Calculated properties

We ran SCAN+rVV10 on Sn₆As₅P (space group Cm, monoclinic) and found that its alloy formation enthalpy from the C2/m parent compounds SnP and SnAs is 2.643 meV atom⁻¹.